ωB97M-V//ωB97X-D3(BJ) predicts that the gas-phase reaction Si(CH3)2(N(CH3)2)2 + HOSiH2OSiH2OH → Si(CH3)2(N(CH3)2)(OSiH2OSiH2OH) + HN(CH3)2 (second reactant: a molecular model of a pair of neighbouring silanols; surface modeled: silica) (remark: not checked against measurements) has a heat of reaction ΔH at 298 K of -93.1 kJ/mol, a reaction Gibbs energy Δ_rG at 100 °C and 1 bar of -81.9 kJ/mol, a reaction Gibbs energy Δ_rG at 200 °C and 1 bar of -78.9 kJ/mol, a reaction Gibbs energy Δ_rG at 300 °C and 1 bar of -75.7 kJ/mol and a reaction Gibbs energy Δ_rG at 400 °C and 1 bar of -72.5 kJ/mol. ωB97M-V//PBE0-D3(BJ) predicts that the gas-phase reaction Ti(NEtMe)(OMe)3 → TiH(OMe)3 + MeN=CHMe (remark: not checked against measurements) has a heat of reaction at 298 K (ΔH, negative if exothermic) of 158.9 kJ/mol, a reaction Gibbs energy, Δ_rG, at T = 298 K and p = 1 bar of 109 kJ/mol, a reaction Gibbs energy, Δ_rG, at T = 500 K and p = 1 bar of 73 kJ/mol and a reaction Gibbs energy, Δ_rG, at T = 700 K and p = 1 bar of 36 kJ/mol. rev-vdW-DF2//PBE0-D3(BJ) gives the gas-phase reaction Al(iPr-amd)(C2H5)2 → Al(CH3CH(CH3)NC(CH3)NCHCH3)(C2H5)2 + CH3 (iPr-amd: N,N'-diisopropylacetamidinate) (remark: not checked against measurements) a ΔH_rxn at 298 K of 300.3 kJ/mol. CCSD(T)//ωB97X-D3(BJ) predicts that the silyl-transfer reaction Pt(CH2CHCH2)2 + Si2H6 → Pt(CH2CHCH2)(SiH3) + SiH3CH2CHCH2 in the gas phase (remark: not checked against measurements) has a heat of reaction ΔH at 298 K of 65.7 kJ/mol. rev-vdW-DF2//PBE0-D3(BJ) gives the gas-phase reaction Al(N(CH3)2)2(MeCp) → Al(cyclo[C(CH2)CHCHCHCH])(N(CH3)2) + HN(CH3)2 (remark: not checked against measurements) a ΔH_rxn at 298 K of 205.7 kJ/mol. PBE0-D3(BJ)//ωB97X-D3(BJ) predicts that the gas-phase reaction Hf(CH3O)3Cp + Si(O)(OSiH3)2 → Hf(OSi(OCH3)(OSiH3)2)(CH3O)2Cp (second reactant: a molecular model of a silanone, which is an Si=O; surface modeled: silica) (remark: not checked against measurements) has a heat of reaction ΔH at 298 K of -339.2 kJ/mol. PBE0-D3(BJ) predicts that the gas-phase reaction PdCp(allyl) + HF → PdCpF + propene (remark: not checked against measurements; a ground state's spin is unsure) has a heat of reaction at 298 K (ΔH, negative if exothermic) of 130.9 kJ/mol and a ΔS of reaction at T = 298 K and p = 1 bar of 75 J/(mol K). ωB97M(2)//PBE0-D3(BJ) gives the gas-phase reaction GeMe3Et → GeHMe3 + C2H4 (remark: not checked against measurements) a heat of reaction at 298 K (ΔH, negative if exothermic) of 118.0 kJ/mol. optB88-vdW//PBE0-D3(BJ) predicts that the gas-phase reaction SiH3Br → SiH2 + HBr (remark: not checked against measurements) has a ΔH_rxn at 298 K of 304.5 kJ/mol. r2SCAN-D4//PBE0-D3(BJ) predicts that the gas-phase reaction AlBrCl2 → AlCl2 + Br (remark: not checked against measurements) has a ΔH_rxn at 298 K of 405.5 kJ/mol. r2SCAN-D4//PBE0-D3(BJ) predicts that the gas-phase reaction Al(NHtBu)3 → Al(NH2)(NHtBu)2 + Me2C=CH2 (remark: not checked against measurements) has a heat of reaction at 298 K (ΔH, negative if exothermic) of 53.7 kJ/mol. ωB97M-V//ωB97X-D3(BJ) gives the gas-phase protolysis Al(CH3)2Cl + (CH3)2NNH2 → Al(CH3N(CH3)NH)(CH3)2 + HCl a heat of reaction ΔH at 298 K of 65.4 kJ/mol, a reaction Gibbs energy Δ_rG at 100 °C and 1 bar of 78.2 kJ/mol, a reaction Gibbs energy Δ_rG at 200 °C and 1 bar of 81.5 kJ/mol, a reaction Gibbs energy Δ_rG at 300 °C and 1 bar of 84.5 kJ/mol and a reaction Gibbs energy Δ_rG at 400 °C and 1 bar of 87.3 kJ/mol. ωB97M-V//ωB97X-D3(BJ) predicts that the gas-phase abstraction Ni(tmeda)Cl2 + H → Ni(tmeda)Cl + HCl (tmeda: tetramethylethylenediamine) (remark: this method missed its lab check on transition metals' reaction enthalpies) has a heat of reaction ΔH at 298 K of -79.9 kJ/mol, a reaction Gibbs energy Δ_rG at 100 °C and 1 bar of -98.4 kJ/mol, a reaction Gibbs energy Δ_rG at 200 °C and 1 bar of -102.8 kJ/mol, a reaction Gibbs energy Δ_rG at 300 °C and 1 bar of -106.8 kJ/mol and a reaction Gibbs energy Δ_rG at 400 °C and 1 bar of -110.5 kJ/mol. optB88-vdW//PBE0-D3(BJ) gives the gas-phase reaction Al(Me-amd)(CH3)2 → Al(Me-amd) + C2H6 (Me-amd: N,N'-dimethylacetamidinate) (remark: not checked against measurements) a ΔH_rxn at 298 K of 171.2 kJ/mol. r2SCAN-D4//PBE0-D3(BJ) gives the gas-phase reaction Sc(MeCp)3 → Sc(cyclo[C(CH2)CHCHCHCH])(MeCp) + cyclo[C(CH3)CHCH2CHCH] (remark: not checked against measurements) a ΔH_rxn at 298 K of 192.6 kJ/mol. PBE0-D3(BJ) gives the gas-phase reaction GaH2(NH2) → GaH + NH3 (remark: not checked against measurements) a heat of reaction at 298 K (ΔH, negative if exothermic) of 114.1 kJ/mol and a ΔS of reaction at T = 298 K and p = 1 bar of 128 J/(mol K).